First-principles data

## GeSn in No. 186
DFT-PBEsol results
remark: doubtful: it includes the strain energy of another functional's geometry
E − E(R-3m): -46.48 meV atom⁻¹

## STi in No. 216
DFT-PBEsol results
remark: doubtful: it includes the strain energy of another functional's geometry
E − E(R-3m): 494.9 meV atom⁻¹

## CaGe2 in No. 164
PBE+D3 results
remark: doubtful: it includes the strain energy of another functional's geometry
E − E(R-3m): 14.91 meV atom⁻¹

## ScHO2 in P63/mmc
DFT (LDA) results
remark: doubtful: it includes the strain energy of another functional's geometry
E − E(R-3m): 2.11 meV atom⁻¹

## B1 CSi
optB86b-vdW results
remark: doubtful: it includes the strain energy of another functional's geometry
E − E(R-3m): -19.79 meV atom⁻¹

## zinc-blende SiSn
DFT (LDA) results
remark: doubtful: it includes the strain energy of another functional's geometry
E − E(R-3m): -78.12 meV atom⁻¹

## HfO4Zr in No. 14
DFT-PBEsol results
E − E(R-3m): 8.24 meV atom⁻¹

## AgBiS2 in No. 123
RPBE results
remark: doubtful: it includes the strain energy of another functional's geometry
E − E(R-3m): 107.6 meV atom⁻¹

## HfSnSe4 in Cmmm
DFT (LDA) results
remark: doubtful: it includes the strain energy of another functional's geometry
E − E(R-3m): -31.17 meV atom⁻¹

## ScAlN2 in Pna21
optB86b-vdW results
remark: doubtful: it includes the strain energy of another functional's geometry
E − E(R-3m): 37.95 meV atom⁻¹

## Mg3O4Zn in No. 65
SevenNet-l3i5 (machine-learned potential) results
E − E(R-3m): -2.87 meV atom⁻¹

## Bi2Se3 in No. 15
PBE+D3(BJ) results
E − E(R-3m): 87.10 meV atom⁻¹